Simulation summary

## WV3S2Se6 [P3m1], on the lattice of WMo3S2Se6
LDA results
density of electronic states g(E) within roughly 0.4 eV on either side of the Fermi level: 0.582 states/eV per atom
near-E_F spin polarization: -3.75 %
highest spin moment of any atom: 0.438 Bohr magnetons

## Cr4VSe8 [P-3m1]
r²SCAN results
density of electronic states g(E) within roughly 0.4 eV on either side of the Fermi level: 0.426 states/eV per atom
near-E_F spin polarization: 77.82 %
highest spin moment of any atom: 3.038 Bohr magnetons

## CrTa4NbC6 [P2/m]
r2SCAN+rVV10 results
density of electronic states g(E) within roughly 0.4 eV on either side of the Fermi level: 0.298 states/eV per atom
near-E_F spin polarization: 2.26 %
highest spin moment of any atom: 2.348 Bohr magnetons

## Pt2Re2Se5Te3 [P3m1]
rev-vdW-DF2 results
density of electronic states g(E) within roughly 0.4 eV on either side of the Fermi level: 0.662 states/eV per atom
near-E_F spin polarization: 3.71 %

## W3MoSe4Te4 [Pm], -3% biaxial strain in the (001) plane
rev-vdW-DF2 results
density of electronic states g(E) within roughly 0.4 eV on either side of the Fermi level: 0.314 states/eV per atom
energy relative to the unstrained structure: 26.06 meV per atom
average of the two in-plane principal stresses (tension taken as positive): -5.765 GPa

## Ru6Cd5P [Immm], at 20 GPa
rev-vdW-DF2 results
density of electronic states g(E) within roughly 0.4 eV on either side of the Fermi level: 1.068 states/eV per atom
highest spin moment of any atom: 0.000 Bohr magnetons

## LiZrNiIn [P4222]
r²SCAN results
density of electronic states g(E) within roughly 0.4 eV on either side of the Fermi level: 0.550 states/eV per atom
total energy with respect to the F-43m-ordered phase: 251.4 meV per atom

## W2V2STe7 [P3m1], +2% biaxial strain in the (0001) plane
LDA results
density of electronic states g(E) within roughly 0.4 eV on either side of the Fermi level: 0.420 states/eV per atom
near-E_F spin polarization: -8.72 %
highest spin moment of any atom: 0.785 Bohr magnetons